rev-vdW-DF2 run on otherwise H-covered Ge(001)-2×1, with its top layer of Si, band of the Si-H stretch of SiH2 bonded to two Ge (the higher in wavenumber of 2 such; one mode per cell) at the reacting site before the step Cl* + H* → HCl(g) (with both atoms from the first of two neighbouring top atoms that aren't dimerised (SiH-Cl and SiH-H); each site atom also has an outer H), 2.6 nm² supercell finished: harmonic vibrational wavenumber ν̃ = 2149 1/cm
r2SCAN run on 4H-carborundum, nitrogen–vacancy complex (N_C–V_C), 4H polytype, charge 0, Cs symmetry, atom: the defect's N, with 3 Si as neighbours finished: Einstein wavenumber ν̃_E in the stiffest direction with the remaining atoms held fixed = 712 1/cm, Einstein wavenumber along the intermediate principal axis (all other atoms fixed) = 701 1/cm, single-atom vibrational frequency in the softest direction with all other atoms frozen = 450 1/cm
r2SCAN ΔSCF on r2SCAN+rVV10 geometries run on Mo(110) surface with a 1/2 ML (2×1) oxygen overlayer in threefold sites, surface Mo atom (bonded to O and 10 Mo, and to O of the adsorbate; 1.1 Å below the adsorbate-free surface's top heavy atom) beside reacted HCOOH (split into CHO2 (on Mo) and H (on O)), adsorbate coverage of 0.89 per nm² (remark: other products may be lower) finished: Mo 3d5/2 binding energy (referenced to the Fermi level, calibrated to one measured line) = 228.29 eV, Mo 3d5/2 chemical shift referenced to the substrate's own Mo 3d5/2 line = 0.39 eV, initial-state Mo 3d5/2 chemical shift referenced to the substrate signal = 0.49 eV, ΔBE_final(Mo 3d5/2) vs. substrate peak = -0.10 eV
r2SCAN run on am-InGaZnO4, O atom (bonded to 1 In and 3 Zn; 2.70 Å from the defect) at an O vacancy holding two H (charge +2; as one H on metal and a hydroxyl; the missing O was bonded to 2 In, 1 Ga and 1 Zn; nearest metals Ga at 2.0 Å, In at 2.2 Å, Zn at 2.5 Å, In at 2.5 Å and Zn at 3.2 Å) (remark: such values missed their lab check; a learned potential made the glass) finished: ¹⁷O quadrupole coupling C_Q (eQV_zz/h) = -2.37 MHz, ηQ = 0.60